DFT results

compound; space group; case; functional; ΔM_tot of the cell on adding one Zn atom [Bohr magnetons]
tetragonal Cu₈Si; I4/mmm; zinc interstitial defect (Znᵢ); DFT-r2SCAN; 0.00
rhombohedral Al₄Hf₂C₅; R-3m; zinc interstitial defect (Znᵢ); DFT-r2SCAN; 0.00
tetragonal Zr₂YN₃; I4/mmm; zinc interstitial defect (Znᵢ); DFT-r2SCAN; 0.00
hexagonal Cu₁₅Ni; P-6m2; zinc interstitial defect (Znᵢ); DFT-r2SCAN; 0.00